Computed values

According to DFT-PBEsol, KNaCu<sub>2</sub>Se<sub>2</sub> (P-3m1) has a frequency of the lowest Γ-point optical mode (negative values denote imaginary frequencies) of 49.75 cm-1.
According to DFT-r2SCAN, Mn<sub>6</sub>SSe<sub>2</sub>Te<sub>3</sub> (Pm) (cell parameters taken from Mg<sub>6</sub>SSe<sub>2</sub>Te<sub>3</sub>) has a frequency of the lowest Γ-point optical mode (negative values denote imaginary frequencies) of 36.98 cm-1.
According to DFT-PBEsol, orthorhombic palladium monosilicide (under biaxial strain of -3% in the (001) plane) has a frequency of the lowest Γ-point optical mode (negative values denote imaginary frequencies) of 105.5 cm-1.
At the DFT-HSE06 level, CaCd<sub>4</sub>Zn<sub>2</sub> (I4/mmm) shows a frequency of the lowest Γ-point optical mode (negative values denote imaginary frequencies) of 47.31 cm-1.